Calculated properties

compound; case; method; remark; desorption energy (E_des) of the etch product [eV]
bare bixbyite In2O3(111); reaction InCl3(NH3)* + 3 H* (on O) → In vacancy holding 3 H + InCl3(NH3)(g) at a top In atom (originally bonded to 5 O), 1.78 nm² cell; rev-vdW-DF2//r²SCAN+rVV10; "not checked against measurements; a state may be metastable; the last uptake includes an O atom's return to its site"; 2.49
HfF4(100) with one added HfF4 unit; reaction Hf(py)* + 4 F* → HfF4(py)(g) (py = pyridine) at the added Hf atom (originally bonded to 6 F), 1.52 nm² cell; r²SCAN+rVV10; not checked against measurements; 2.75
clean amorphous HfO2 surface; reaction Hf(HCOO)4* + 4 H* (on O) → Hf vacancy holding 4 H + Hf(HCOO)4(g) at a top Hf atom (originally bonded to 5 O), cell area 1.19 nm²; RPBE//r²SCAN+rVV10; "not checked against measurements; a state may be metastable; one patch of a glass that a learned potential made"; 1.27
α-AlF3(11-20); reaction AlH2* + F* → Al vacancy + AlH2F(g) at a top Al atom (originally bonded to 5 F), cell area 1.39 nm²; RPBE//r²SCAN+rVV10; not checked against measurements; 1.95
fluorinated α-Al2O3 (0001) surface with an F coverage of 15.3 nm⁻²; reaction Al(HCOO)2* + F* → Al vacancy + AlF(HCOO)2(g) at a top Al atom (originally bonded to 3 O and 3 F), cell area 1.37 nm²; HSE06-D3(BJ)//r²SCAN+rVV10; not checked against measurements; 3.22
Cu(111) with an adatom; reaction CuCl(py)* → CuCl(py)(g) (py = pyridine) at the added Cu atom (originally bonded to 3 Cu), 1.37 nm² cell; RPBE//r²SCAN+rVV10; not checked against measurements; 0.21
β-ZrF4(100); reaction Zr(hfac)* + 3 F* → Zr vacancy + ZrF3(hfac)(g) at a top Zr atom (originally bonded to 6 F), 1.54 nm² cell; HSE06-D3(BJ)//r²SCAN+rVV10; not checked against measurements; 3.61
LaF3 (0001); reaction La(NMe2)3* → La vacancy + La(NMe2)3(g) at a top La atom (originally bonded to 9 F), cell area 1.33 nm²; HSE06-D3(BJ)//r²SCAN+rVV10; "not checked against measurements; a state may be metastable"; 4.88
CuCl2 (001); reaction Cu(CH3CN)2* + 2 Cl* → Cu vacancy + CuCl2(CH3CN)2(g) at a top Cu atom (originally bonded to 4 Cl), cell area 1.67 nm²; HSE06-D3(BJ)//r²SCAN+rVV10; "not checked against measurements; a lower magnetic state may exist; a state may be metastable; its electronic state is in doubt"; 2.64
glassy AlOF; reaction AlCl3* → Al vacancy + AlCl3(g) at a top Al atom (originally bonded to 4 F and 2 O), reconstructed surface, 1.39 nm² cell; r²SCAN+rVV10; "not checked against measurements; a state may be metastable; one site of one small amorphous model"; 4.75
GaF3 (01-12) facet at its site of sixfold coordination; reaction Ga(hfac)* + 2 F* → Ga vacancy + GaF2(hfac)(g) at a top Ga atom (originally bonded to 6 F), cell area 2.01 nm²; rev-vdW-DF2//r²SCAN+rVV10; not checked against measurements; 3.55
(10-10) surface of fluorinated wurtzite-type ZnO, 11.9 F atoms/nm²; reaction Zn(dmae)* + F* → Zn vacancy + ZnF(dmae)(g) (dmae = 2-dimethylaminoethoxide) at a top Zn atom (originally bonded to 4 F and 1 O), cell area 1.34 nm²; r²SCAN+rVV10; "not checked against measurements; the surface is metastable, as it has a lower form"; 3.39
YF3(010); reaction Y(acac)* + 2 F* → Y vacancy + YF2(acac)(g) at a top Y atom (originally bonded to 8 F), 1.66 nm² cell; rev-vdW-DF2//r²SCAN+rVV10; not checked against measurements; 4.83
clean (-111) facet of m-HfO2; reaction Hf(OCH3)4* + 4 H* (on O) → Hf vacancy holding 4 H + Hf(OCH3)4(g) at a top Hf atom (originally bonded to 6 O), cell area 1.31 nm²; r²SCAN+rVV10; "not checked against measurements; a state may be metastable"; 4.94
FeCl2 (10-14); reaction Fe* + 2 Cl* → Fe vacancy + FeCl2(g) at a top Fe atom (originally bonded to 5 Cl), cell area 1.50 nm²; r²SCAN+rVV10; "not checked against measurements; includes a rearrangement of the surface; the vacancy's form may be peculiar to r2SCAN+rVV10"; 2.41
SnF4 (001); reaction SnI* + 3 F* → Sn vacancy + SnF3I(g) at a top Sn atom (originally bonded to 6 F), cell area 1.65 nm²; RPBE//r²SCAN+rVV10; not checked against measurements; 1.21
MgF2 (110); reaction MgH2* → Mg vacancy + MgH2(g) at a top Mg atom (originally bonded to 5 F), cell area 1.58 nm²; HSE06-D3(BJ)//r²SCAN+rVV10; not checked against measurements; 4.39
HfF4(100); reaction Hf(Me2amd)3* + F* → Hf vacancy + HfF(Me2amd)3(g) (Me2amd = N,N'-dimethylacetamidinate) at a top Hf atom (originally bonded to 6 F), 1.52 nm² cell; ωB97M-V//r²SCAN+rVV10; "not checked against measurements; a state may be metastable"; 4.32
InF3(01-12); reaction In(C2H5)2* + F* → In vacancy + InF(C2H5)2(g) at a top In atom (originally bonded to 6 F), 1.17 nm² cell; ωB97M-V//r²SCAN+rVV10; "not checked against measurements; a state may be metastable"; 2.67
CoCl2 (10-14); reaction CoI2* → Co vacancy + CoI2(g) at a top Co atom (originally bonded to 5 Cl), cell area 1.49 nm²; rev-vdW-DF2//r²SCAN+rVV10; not checked against measurements; 2.17
SrF2 (111); reaction Sr(py)* + 2 F* → Sr vacancy + SrF2(py)(g) (py = pyridine) at a top Sr atom (originally bonded to 7 F), cell area 1.29 nm²; ωB97M-V//r²SCAN+rVV10; not checked against measurements; 6.51
NiCl2(10-14) with an extra NiCl2 formula unit; reaction Ni(CH3)2* → Ni(CH3)2(g) at the added Ni atom (originally bonded to 4 Cl), cell area 1.44 nm²; HSE06-D3(BJ)//r²SCAN+rVV10; "not checked against measurements; another spin state is close in energy"; 1.55